First-principles data

With r2SCAN+U shifted to the HSE06 gap, we obtain for Ba1 Mn3 O38 Ti18 (P-1, triclinic) a long-wavelength refractive index of 2.53, a high-frequency relative permittivity of 6.40, a refractive index n (λ = 589 nm) of 2.20, a zero-frequency electronic birefringence Δn(0) of 0.288, a Δn at 589 nm of 0.359 and a direct-transition absorption onset at α = 1 × 10⁴ cm⁻¹ of 1.13 eV.
Calculations on RbNa2HgF8 (P-1) with r2SCAN shifted to the HSE06 gap yield a long-wavelength refractive index of 1.67, a high-frequency relative permittivity of 2.78, a refractive index n (λ = 589 nm) of 1.78, a zero-frequency electronic birefringence Δn(0) of 0.157, a Δn at 589 nm of 0.224 and a direct-transition absorption onset at α = 1 × 10⁴ cm⁻¹ of 2.69 eV.
Calculations on Nb1 O6 Rb1 Te1 (Imma, orthorhombic) with r2SCAN shifted to the HSE06 gap yield a long-wavelength refractive index of 1.94, a high-frequency relative permittivity of 3.77, a refractive index n (λ = 589 nm) of 1.99, a zero-frequency electronic birefringence Δn(0) of 0.117, a Δn at 589 nm of 0.137 and an Abbe no. of 25.
With r2SCAN+rVV10 shifted to the HSE06 gap, we obtain for Br2 Cl4 Ru1 Tl2 (C2/m, monoclinic) a long-wavelength refractive index of 2.34, a high-frequency relative permittivity of 5.48, a refractive index n (λ = 589 nm) of 2.65, a zero-frequency electronic birefringence Δn(0) of 0.060, a Δn at 589 nm of 0.535 and a direct-transition absorption onset at α = 1 × 10⁴ cm⁻¹ of 1.54 eV.
Calculations on BaCeTcN4 (P21/m) with r2SCAN shifted to the HSE06 gap yield a long-wavelength refractive index of 2.47, a high-frequency relative permittivity of 6.12, a refractive index n (λ = 589 nm) of 2.74, a zero-frequency electronic birefringence Δn(0) of 0.163, a Δn at 589 nm of 0.585 and a direct-transition absorption onset at α = 1 × 10⁴ cm⁻¹ of 1.94 eV.
Calculations on H2 Na1 O2 P1 (C2/m, monoclinic) with r2SCAN+rVV10 shifted to the HSE06 gap yield a long-wavelength refractive index of 1.48, a high-frequency relative permittivity of 2.18, a refractive index n (λ = 589 nm) of 1.49, a zero-frequency electronic birefringence Δn(0) of 0.053, a Δn at 589 nm of 0.054 and an Abbe no. of 55.
With r2SCAN+U shifted to the HSE06 gap, we obtain for Li2CoF4 (C2/m) a long-wavelength refractive index of 1.44, a high-frequency relative permittivity of 2.09, a refractive index n (λ = 589 nm) of 1.45, a zero-frequency electronic birefringence Δn(0) of 0.017, a Δn at 589 nm of 0.018 and an Abbe no. of 84.
Calculations on Co1 F6 Zr1 (R-3m, rhombohedral) with r2SCAN+U shifted to the HSE06 gap yield a long-wavelength refractive index of 1.45, a high-frequency relative permittivity of 2.11, a refractive index n (λ = 589 nm) of 1.46, a zero-frequency electronic birefringence Δn(0) of 0.004, a Δn at 589 nm of 0.004 and an Abbe no. of 60.
Calculations on Li2CaSnS4 (I-42m) with r2SCAN shifted to the HSE06 gap yield a long-wavelength refractive index of 2.20, a high-frequency relative permittivity of 4.84, a refractive index n (λ = 589 nm) of 2.29, a zero-frequency electronic birefringence Δn(0) of 0.055, a Δn at 589 nm of 0.065 and an Abbe no. of 17.
With r2SCAN shifted to the HSE06 gap, we obtain for Cr3 Fr1 S5 (C2/m, monoclinic) a long-wavelength refractive index of 2.79, a high-frequency relative permittivity of 7.79, a refractive index n (λ = 589 nm) of 3.33, a zero-frequency electronic birefringence Δn(0) of 0.174, a Δn at 589 nm of 0.320 and a direct-transition absorption onset at α = 1 × 10⁴ cm⁻¹ of 2.19 eV.
Calculations on Ag4 O5 Te1 (C2/c, monoclinic) with r2SCAN shifted to the HSE06 gap yield a long-wavelength refractive index of 2.42, a high-frequency relative permittivity of 5.85, a refractive index n (λ = 589 nm) of 2.44, a zero-frequency electronic birefringence Δn(0) of 0.068, a Δn at 589 nm of 0.057 and a direct-transition absorption onset at α = 1 × 10⁴ cm⁻¹ of 1.18 eV.
Calculations on Bi3InMo2O12 (C2/c) with r2SCAN shifted to the HSE06 gap yield a long-wavelength refractive index of 2.26, a high-frequency relative permittivity of 5.10, a refractive index n (λ = 589 nm) of 2.35, a zero-frequency electronic birefringence Δn(0) of 0.058, a Δn at 589 nm of 0.072 and an Abbe no. of 20.